- Ta at the Cu(111)/β-Si₃N₄(0001) coincidence interface, area per solute 0.50 nm², supercell with 9:1 surface cells, rotation angle 0°, in-plane strains in Si₃N₄ of -0.3% and -0.3%: GGA-PBEsol (remark: the same calculation in r2SCAN missed its lab check; an idealized interface, with no sites tried inside the Si3N4; the fracture surfaces are metastable; the conductor would break within itself first; includes a transfer of charge that parted faces wouldn't have) Rice-Wang change in work of separation per solute atom, solute on the Si₃N₄ fracture surface (negative if embrittling) -0.73 eV
- Sn(NMe2)4 adsorbed on bare α-quartz SiO2(0001), closed by siloxane bridges, 0.70 intact molecules per nm²: r²SCAN+rVV10 shortest non-bonded adsorbate H to surface O distance 2.51 angstrom, largest Δr(Sn–N) upon adsorption 0.013 angstrom, largest Δr(C–H) upon adsorption -0.012 angstrom
- gaseous Re(OMe), name: methoxorhenium: binary-encounter-Bethe (BEB) theory on Hartree-Fock orbitals with an ωB97M-V threshold (remark: not checked against measurements; Hartree-Fock's electronic state may differ from DFT's) electron-impact TICS at 8 eV 0.117 Å², electron-impact TICS at 10 eV 0.612 Å², electron-impact TICS at 12 eV 1.24 Å², electron-impact TICS at 15 eV 2.46 Å², electron-impact TICS at 20 eV 4.48 Å², electron-impact TICS at 30 eV 7.24 Å²
- In-Ga-Zn oxide (amorphous, 1:2:1 metal atomic ratio), O atom (neighbours Ga at 1.87 Å (which has 4 O), Ga at 1.93 Å (3 O), Zn at 1.96 Å (4 O), In at 2.64 Å (5 O); 2.91 Å from the defect) at an O vacancy (charge +1; the missing O was bonded to 1 In and 2 Ga; nearest metals Ga at 1.8 Å, Ga at 2.3 Å, In at 3.3 Å, In at 3.3 Å and Ga at 3.5 Å): LAK on r²SCAN geometries (remark: a learned potential made the glass; this form is never the stable one in HSE06) l = 0 component of the spin population in the atom's PAW augmentation sphere 0.008 electrons, α minus β p-electron population in the atom's PAW sphere 0.055 electrons
- SiH₃CH₃(a) → CH₃(a) + SiH₃(a) on the (110) face of CsCl-prototype RuSi terminated by both Ru and Si: r²SCAN+rVV10//rev-vdW-DF2 (remark: the same calculation in rev-vdW-DF2 missed its lab check; it probably has a faster way to split) activation energy from the adsorbed reactant 1.45 eV, apparent activation energy relative to the gas-phase reactant -0.41 eV
- LaCu2Si2 [I4/mmm], r2SCAN structure: r2SCAN meta-GGA vF (Fermi-surface average) 7.83 ×10⁵ m/s
- the gas-phase dissociation PhOMe → Ph + OCH3, parent molecule: anisole: ωB97M-V//ωB97X-D3(BJ) (remark: not checked against measurements) 0 K bond dissociation energy 4.30 eV
- triclinic Bi₂Rh [P1̄], r2SCAN-relaxed structure, a < b < c: HSE06 hybrid DFT (remark: without dispersion, so weakly bound layers or chains may lie too far apart) vF (Fermi-surface average) 6.12 ×10⁵ m/s
- AlH(iPr-amd) adsorbed on Al/Ni-terminated NiAl(110), iPr-amd: N,N'-diisopropylacetamidinate: rev-vdW-DF2 maximum C-N bond length within the adsorbate 1.46 angstrom, internal Al-H bond length of the adsorbate 1.88 angstrom
- otherwise clean Si(111)-(2×2) with adatoms, reaction Cl* + H* → HCl(g) (recombinative desorption) at an adatom and the nearest rest atom (Si-Cl and Si-H), slab model with a 1.54 nm² lateral cell: HSE06-D3(BJ)//r²SCAN+rVV10 (remark: not checked against measurements) overall reaction energy, products separated 2.73 eV, reaction energy to the adsorbed products, before desorption 2.30 eV, energy of desorption of the gaseous product 0.43 eV
- gaseous BCl2(OPh), name: dichloro(phenoxy)borane: ωB97M-V//ωB97X-D3(BJ) C(2p) character of the hole left by vertical ionisation 88 %, O(2p) character of the hole left by vertical ionisation 8 %, RMS radius of the vertically ionized orbital 1.9 angstrom
- monoclinic ZnGaInO₄ [P2/m], Mn incorporated on the Ga sublattice, no cation disorder, net spin moment per supercell 2 μB in charge state +2 and 3 μB in charge state +1: HSE06 hybrid DFT (remark: from an extrapolated curve; such values missed their lab check) E(q = +2, Req of q = +1) − E(q = +2, Req of q = +2) 1.05 eV, Huang–Rhys factor on the q = +2 potential energy surface, starting from the q = +1 structure 26